First-principles data

PET-MAD-S 1.6 (machine-learned potential) gives Na₃TaSe₂Po₂ (space group Fmm2) a frequency of the lowest Γ-point optical mode (negative values denote imaginary frequencies) of 48.08 cm⁻¹.

r²SCAN gives Ga₃Al₂AsBi₄ (space group Imm2) a frequency of the lowest Γ-point optical mode (negative values denote imaginary frequencies) of 33.82 cm⁻¹.